{"compound": "AlP:Cd (F-43m, [Cd] = 1.5×10²¹ cm⁻³, 6.25% of the Al sublattice)", "system": "neutral dopants in a periodic supercell, undoped r2SCAN lattice parameters", "method": "r²SCAN", "remark": "not checked against measurements", "average relative lattice constant change expected on relaxing the supercell [%]": 0.425, "dopant-induced linear strain normalized to dopant density [Å³]": 2.80, "theoretical Eg(strained) − Eg(unstrained) for the dopant-induced lattice strain alone [eV]": 0.023}
{"compound": "cubic BN (F-43m) with Zn at 1.56% of the B positions and a dopant density of 1.3 × 10²¹ /cm³", "system": "periodically doped with neutral impurities, r2SCAN cell parameters from before doping", "method": "r²SCAN", "remark": "not checked against measurements", "average relative lattice constant change expected on relaxing the supercell [%]": 0.428, "dopant-induced linear strain normalized to dopant density [Å³]": 3.22, "theoretical Eg(strained) − Eg(unstrained) for the dopant-induced lattice strain alone [eV]": -0.017}
{"compound": "silicon-doped InAlP2 (P-4m2) containing 6.8×10²⁰ cm⁻³ of substitutional Si_Al (6.25% of that sublattice)", "system": "ordered alloy, periodic dopants in charge state q = 0, undoped lattice parameters from r2SCAN", "method": "r²SCAN", "remark": "not checked against measurements; rough, as the carriers share unlike valleys", "average relative lattice constant change expected on relaxing the supercell [%]": -0.123, "relative c-axis expansion expected on cell optimization [%]": 0.155, "lattice strain perpendicular to the c axis upon cell relaxation [%]": -0.262, "dopant-induced linear strain normalized to dopant density [Å³]": -1.81, "theoretical Eg(strained) − Eg(unstrained) for the dopant-induced lattice strain alone [eV]": -0.021}